formula, symmetry, system, functional, remark, result
BiSb3Se3Te3, -, "neutral point defect V(Se) (next to 1 Bi and 5 Sb) in a sheet, vs. pure elements, 20 atoms/cell", MACE-MPA-0 (machine-learned potential), -, formation energy 1.3 eV
monoclinic HfZrTi2S8, P2, -, DFT (PBE), -, formation energy -1.3 eV/atom
orthorhombic ZrTiNiSi3, Amm2, -, DFT (PBEsol), -, lattice constant a 3.595 Å; lattice constant b 3.719 Å; lattice constant c 13.26 Å; density 5.283 g/cm³; mean distance to the nearest neighbour 2.527 Å; shortest distance between two atoms 2.366 Å
trigonal Sn3S5Se, P3m1, "neutral point defect Se(S) (site 1 of 5), vs. pure elements, 36 atoms/cell", r²SCAN+D3(BJ), doubtful: it includes the strain energy of another functional's geometry, formation energy 0.3 eV
monoclinic ZrSnS4, P2/m, -, PBE+D3(BJ), -, bulk modulus 36 GPa
rhombohedral Sc2OSeTe, R3m, "(11-20) slab, film 3.7 angstroms in thickness", DFT (PBE), doubtful: it includes the strain energy of another functional's geometry, surface energy 0.3 J/m2
tetragonal ThCu2Si2, P4/nmm, "(1 0 0) slab, film 8.2 angstroms in thickness", r2SCAN meta-GGA, -, surface energy 1.5 J/m2
TiTaGe2Si2, F222, "(110) surface, 6.3 Å film", PET-OMat-S (machine-learned potential), -, surface energy 1.6 J/m2
trigonal SnSi2C3, P3m1, "neutral point defect C(Si) (site 2 of 2), 24-atom simulation cell", PBE0@PBE, -, calculated widest gap near the Fermi level 2.144 eV; calculated gap between filled and empty levels 2.144 eV
rhombohedral aluminium carbide, -, "(10-11) slab, film 11.5 angstroms in thickness", DFT (PBE), -, ionization potential 4.3 eV
Na3LiS4, P-6m2, "(11-20) surface, 6.5 Å film", DFT (PBEsol), -, ionization potential 4.2 eV
B2 RuAl, Pm-3m, "neutral Ru vacancy, 32-atom cell", DFT (PBEsol), -, mean outward shift of the defect site's first shell of neighbours 0.001 Å; largest shift of a host atom 0.008 Å